Q: What does r2SCAN+rVV10 give for isolated Pd atom on substrate-free 1T-ZrS2 single layer with a cross-layer S vacancy pair on nearest-neighbour top and bottom sites (at the site of strongest binding)?
A: The atom-to-midplane distance of the sheet is 1.17 Å, the Bader effective charge of Pd, positive for electron loss is -0.78 e, the nearest-neighbor Pd–S distance is 2.47 Å and the nearest-neighbor Pd–Zr distance is 2.60 Å.

Task: estimate the r2SCAN+rVV10 result for single Co adatom on a free-standing pristine 1T-TiS2 monolayer (at the site of strongest binding).
Answer: atom-to-midplane distance of the sheet 1.09 Å, Bader effective charge of Co, positive for electron loss 0.41 e, Co magnetic moment (Hirshfeld) 1.20 μ_B, net magnetic moment (spin) 1 μ_B, nearest-neighbor Co–S distance 2.13 Å and nearest-neighbor Co–Ti distance 2.50 Å

Task: estimate the r2SCAN+rVV10 result for Pb (single atom) / free-standing pristine 1L InSe (transition state for permeation through the layer).
Answer: atom-to-midplane distance of the sheet 1.14 Å

Q: What does r2SCAN+rVV10 give for one Ga atom on free-standing graphene with a six-atom hole (one ring) whose 6 rim atoms each carry one F (at the transition state for passing through)?
A: The atom-to-midplane distance of the sheet is 2.24 Å, the Bader effective charge of Ga, positive for electron loss is 0.75 e, the Ga magnetic moment (Hirshfeld) is 0.04 μ_B, the net magnetic moment (spin) is 1 μ_B, the nearest-neighbor Ga–F distance is 2.05 Å and the deformation energy of the sheet is 1.13 eV.

Task: estimate the r2SCAN+rVV10 result for single Ca atom on freestanding monolayer 1H-WSe2 with one W and its six coordinating Se atoms removed (transition state for permeation through the layer).
Answer: atom-to-midplane distance of the sheet 0.00 Å, Bader effective charge of Ca, positive for electron loss 1.40 e, Ca magnetic moment (Hirshfeld) 0.00 μ_B, net magnetic moment (spin) 0.0 μ_B, nearest-neighbor Ca–W distance 3.25 Å and deformation energy of the sheet 0.18 eV

Q: What does r2SCAN+rVV10 give for one Re atom on free-standing monolayer h-BN with a four-atom hole (one N and its three neighbours) whose 6 rim atoms each carry one H (at the transition state for passing through)?
A: The atom-to-midplane distance of the sheet is 1.27 Å, the Bader effective charge of Re, positive for electron loss is 0.17 e, the Re magnetic moment (Hirshfeld) is 2.75 μ_B, the net magnetic moment (spin) is 3 μ_B, the nearest-neighbor Re–N distance is 2.10 Å and the nearest-neighbor Re–B distance is 2.23 Å.

Task: estimate the r2SCAN+rVV10 result for one Ta atom adsorbed on 4% biaxially tensile-strained free-standing pristine monolayer h-BN (as adsorbed) (remark: this method missed its lab check).
Answer: atom-to-midplane distance of the sheet 1.86 Å

Task: estimate the r2SCAN+rVV10 result for one Cl guest atom on suspended monolayer graphene with a V2 vacancy in which the 4 rim carbons are replaced by O (where the atom lands).
Answer: distance to the membrane center plane 2.31 Å, Bader net charge Q_Cl -0.43 e, magnetic moment on Cl within the projector augmented-wave sphere 0.00 μ_B, shortest distance between the guest Cl and the C atoms of the sheet 2.10 Å, largest atomic shift in the 2D host lattice 0.30 Å and net spin moment 0.00 μ_B

Q: What does r2SCAN+rVV10 give for one Sr atom on free-standing monolayer 1H-MoS2 with O substituting both S atoms of one column (as adsorbed) (remark: this method missed its lab check)?
A: The atom-to-midplane distance of the sheet is 3.18 Å.

Q: What does r2SCAN+rVV10 give for isolated Zr atom on substrate-free 1T-TiS2 single layer with a cross-layer S vacancy pair on nearest-neighbour top and bottom sites (transition state for permeation through the layer)?
A: The atom-to-midplane distance of the sheet is 0.93 Å, the Bader effective charge of Zr, positive for electron loss is 1.78 e, the nearest-neighbor Zr–S distance is 2.43 Å, the nearest-neighbor Zr–Ti distance is 2.68 Å and the deformation energy of the sheet is 3.26 eV.